First-principles data

compound  space group  case  method  remark  A_iso(¹¹⁵In) [MHz]  b(¹¹⁵In) (A∥ = a + 2b) [MHz]
GaInO4Zn  #10  F–H defect pair (F_i–H_i), Ga and Zn ordered in rows, charge +1, spin 1/2, about C1 symmetry, nucleus: In with 6 O at 2.15 to 2.26 Å, 3.16 Å from the atom with the most spin  r2SCAN on HSE06 geometries  a lower, rearranged state exists; the isotropic part lacks core polarization  -12.9  -0.22
monoclinic HfO2  #14  In-on-Hf substitution, charge +1, spin 1, about C1 symmetry, nucleus: In with 7 O at 2.08 to 2.50 Å, part of the defect, 2.21 Å from the atom with the most spin  DD-PBE0 on HSE06 geometries  a lower, rearranged state exists; the isotropic part lacks core polarization  -103  1.59
bixbyite In2O3  -  Ti–O defect pair (Ti_In–O_i), charge 0, spin 1/2, on the In site with 6 O at a mean 2.19 Å, about C1 symmetry, nucleus: In with 6 O at 2.13 to 2.21 Å, 2.15 Å from the atom with the most spin  DD-PBE0 on HSE06 geometries  this charge is never the stable one; the isotropic part lacks core polarization  -47.4  -1.43
zinc-blende InP  -  In vacancy, charge 0, spin 1/2, about Cs symmetry, nucleus: In with 3 P at 2.59 to 2.70 Å and 1 In at 3.09 Å, 3.65 Å from the atom with the most spin, mean of 2 alike  DD-PBE0 on HSE06 geometries  a lower, rearranged state exists; the state is in doubt; the isotropic part lacks core polarization  472  17.9